DFT results

According to r2SCAN meta-GGA, VW5Al2 (space group P-4m2, #115) (remark: metallic, and in good metals electrons carry most of the heat) has a bulk over shear modulus of 1.75, a longitudinal sound speed of 5.62 km/s, a transverse sound speed of 3.20 km/s, a mean sound speed of 3.56 km/s, a Debye temperature of 429 K and a minimum lattice thermal conductivity of 1.1 W/(m K).

According to r2SCAN+rVV10, ZnInGaTe2Se2 (space group P1, #1) has a bulk over shear modulus of 1.80, a longitudinal sound speed of 3.42 km/s, a transverse sound speed of 1.93 km/s, a mean sound speed of 2.15 km/s, a Debye temperature of 209 K and a minimum lattice thermal conductivity of 0.43 W/(m K).